Calculated properties

| Compound | System | Method | Remark | Enthalpy relative to the separated reactants at 298 K [kJ/mol] |
|---|---|---|---|---|
| prereactive complex in the gas-phase abstraction reaction of MoOCl3 with SiH3 forming MoOCl2 and SiH3Cl | spin multiplicity 3 | PW6B95-D3(BJ)//ωB97X-D3(BJ) | not checked against measurements | -16.9 |
| reactant complex of the gas-phase ligand exchange Si(CH3)3(N(CH3)2) + AlH3 → SiH(CH3)3 + AlH2(N(CH3)2) | multiplicity: singlet | r²SCAN-D4//ωB97X-D3(BJ) | not checked against measurements | -128.0 |
| pre-reaction complex of the gas-phase reaction Al(CH3)3 + Si(O)(OSiH3)3 → Al(CH2)(CH3)2 + Si(OH)(OSiH3)3 | doublet; second reactant: a molecular model of a non-bridging oxygen, which is an Si-O radical; surface modeled: silica | PBE0-D3(BJ)//ωB97X-D3(BJ) | not checked against measurements | -275.4 |
| pre-reaction complex of the gas-phase reaction WCl5 + HOSiH2OSiH2OH → W(OSiH2OSiH2OH)Cl4 + HCl | doublet; path: proton relay through the neighboring OH; second reactant: a molecular model of a pair of neighbouring silanols; surface modeled: silica | PBE0-D3(BJ)//ωB97X-D3(BJ) | not checked against measurements; strong spin-orbit coupling is left out | -83.4 |
| entrance-channel complex of the gas-phase HfI4 + N2H4 → Hf(NH2NH)I3 + HI protolysis | multiplicity: singlet | PW6B95-D3(BJ)//ωB97X-D3(BJ) | not checked against measurements | -114.0 |
| the product complex of the gas-phase abstraction RhF6 + SiH3 → RhF5 + SiH3F | triplet | r²SCAN-D4//ωB97X-D3(BJ) | not checked against measurements | -433.3 |
| reactant complex of the gas-phase oxygen transfer RhCl3 + N2O → RhOCl3 + N2 | multiplicity: singlet | PBE0-D3(BJ)//ωB97X-D3(BJ) | not checked against measurements; a ground state's spin is unsure | -36.0 |
| intermediate minimum on the potential energy surface for the gas-phase ligand exchange RhCl3 + Al(CH3)3 → Rh(CH3)Cl2 + Al(CH3)2Cl | spin singlet, new bonds made and old ones not yet broken, off-path | ωB97M-V//ωB97X-D3(BJ) | not checked against measurements; a ground state's spin is unsure | -188.2 |
| product adduct in the gas-phase ligand-exchange reaction of GaF3 with BH3 to give GaHF2 and BH2F | multiplicity: singlet | ωB97M-V//ωB97X-D3(BJ) | not checked against measurements | -182.7 |
| reactant complex of the gas-phase abstraction Pt(MeCp)(CH3)3 + Cl → Pt(MeCp)(CH2)(CH3)2 + HCl | spin doublet | PBE0-D3(BJ)//ωB97X-D3(BJ) | not checked against measurements | -130.7 |
| the reactant complex of the gas-phase ligand exchange SiCl(CH3)3 + AlCl3 → SiCl2(CH3)2 + Al(CH3)Cl2 | singlet | ωB97M-V//ωB97X-D3(BJ) | not checked against measurements | -69.8 |
| the reactant complex of the gas-phase ligand exchange Rh(CH2CHCH2)(CO)2 + AlH3 → RhH(CO)2 + AlH2(CH2CHCH2) | singlet | ωB97M-V//ωB97X-D3(BJ) | not checked against measurements | -67.0 |
| product adduct in the gas-phase ligand-exchange reaction of Ga(CH3)3 with AlH(CH3)2 to give GaH(CH3)2 and Al(CH3)3 | multiplicity: singlet | ωB97M-V//ωB97X-D3(BJ) | not checked against measurements | -96.8 |
| the product complex of the gas-phase reaction Si(CH3)2(N(CH3)2)2 + HOSiH2OSiH2OH → Si(CH3)2(N(CH3)2)(OSiH2OSiH2OH) + HN(CH3)2 | singlet; path: proton relay through the neighboring OH; second reactant: a molecular model of a pair of neighbouring silanols; surface modeled: silica | ωB97M-V//ωB97X-D3(BJ) | not checked against measurements | -122.9 |
| the product complex of the gas-phase reaction SiCl3(CH2CH2CH3) + Si(OH)(OSiH3)3 → SiCl2(OH)(CH2CH2CH3) + SiCl(OSiH3)3 | singlet; second reactant: a molecular model of a lone silanol; surface modeled: silica | r²SCAN-D4//ωB97X-D3(BJ) | not checked against measurements | -31.7 |
| pre-reaction complex of the gas-phase oxidative addition Pt(CH3)2 + N2H4 → Pt(CH3)2(NH2)2 | multiplicity: singlet | r²SCAN-D4//ωB97X-D3(BJ) | not checked against measurements | -99.3 |
| pre-reaction complex of the gas-phase oxidative addition CuCl + N2H4 → Cu(NH2)2Cl | multiplicity: singlet | ωB97M-V//ωB97X-D3(BJ) | not checked against measurements | -156.1 |
| reactant complex of the gas-phase oxidative addition Ru(cod)(CO)2 + NH3 → RuH(NH2)(cod)(CO)2 | singlet; cod: 1,5-cyclooctadiene | ωB97M-V//ωB97X-D3(BJ) | not checked against measurements | -78.0 |
| pre-reaction complex of the gas-phase reaction MoO2Br2 + Si(OH)(OSiH3)3 → MoO2(OH)Br + SiBr(OSiH3)3 | singlet; second reactant: a molecular model of a lone silanol; surface modeled: silica | r²SCAN-D4//ωB97X-D3(BJ) | not checked against measurements | -34.7 |
| the reactant complex of the gas-phase protolysis Al(C2H5)3 + N2H4 → Al(NH2NH)(C2H5)2 + C2H6 | singlet | r²SCAN-D4//ωB97X-D3(BJ) | not checked against measurements | -109.3 |
| intermediate minimum on the potential energy surface for the gas-phase ligand exchange WF6 + Al(CH3)2Cl → WClF5 + Al(CH3)2F | total spin 0, having both the existing and the new bonds | PW6B95-D3(BJ)//ωB97X-D3(BJ) | not checked against measurements | -26.8 |
| product complex for MoO2Br2 + SiH(NH2)3 → MoH(O)2Br + SiBr(NH2)3 in the gas phase | singlet; second reactant: a molecular model of a hydride on nitride; surface modeled: silicon nitride | PBE0-D3(BJ)//ωB97X-D3(BJ) | not checked against measurements | -83.3 |
| reactant complex of the gas-phase ligand exchange WO2Cl2 + SiH3N(CH3)2 → WO2(N(CH3)2)Cl + SiH3Cl | multiplicity: singlet | PW6B95-D3(BJ)//ωB97X-D3(BJ) | not checked against measurements | -71.6 |
| pre-reactive complex in the gas-phase reaction of TaF5 with HN(CH3)2 forming Ta(N(CH3)2)F4 and HF | multiplicity: singlet | PW6B95-D3(BJ)//ωB97X-D3(BJ) | not checked against measurements | -143.3 |